Task: estimate the optB86b-vdW result for a neutral Pt vacancy (next to 8 Al, 1 Ni and 5 Pt) in IrPt2Ni3Al6 (P4mm) (48-atom cell) (remark: doubtful: a reported test of magnetic order or of stability may not show what is said of it).
Answer: average DOS within approximately ±0.4 eV of the Fermi level 0.368 states/eV per atom

Task: estimate the DFT-r2SCAN result for ZrAgIn2 (P4/mmm).
Answer: average DOS within approximately ±0.4 eV of the Fermi level 0.372 states/eV per atom